Mg_2/CoSi2(111) (bare, Si-Co-Si-terminated), energetically preferred flat adsorption geometry
functional: r2SCAN+rVV10
closest Mg···Mg contact within the cluster: 3.87 Å
shortest distance to a surface Si atom: 2.58 Å
cluster charge by Bader (QTAIM) partitioning: 3.03 e
net Hirshfeld spin moment of the cluster: 0.0 μ_B
E_adh (vs. isolated cluster at its as-adsorbed geometry, positive if bound): 5.96 eV

a 5-atom Mg cluster on bare Ge(100), with buckled dimers (p(2×2)), lowest heaped or upright form
functional: r2SCAN+rVV10
remark: may include a change of the surface itself; an atom lies within the surface
closest Mg···Mg contact within the cluster: 2.89 Å
shortest distance to a surface Ge atom: 2.59 Å
net Hirshfeld spin moment of the cluster: 0.0 μ_B
E_adh (vs. isolated cluster at its as-adsorbed geometry, positive if bound): 8.12 eV

cluster of 4 Mg atoms on Ru(0001), energetically preferred flat adsorption geometry
functional: r2SCAN+rVV10
remark: the program warned about an electronic state
closest Mg···Mg contact within the cluster: 3.09 Å
shortest distance to a surface Ru atom: 2.57 Å
cluster charge by Bader (QTAIM) partitioning: 4.55 e
net Hirshfeld spin moment of the cluster: 0.0 μ_B
E_adh (vs. isolated cluster at its as-adsorbed geometry, positive if bound): 9.49 eV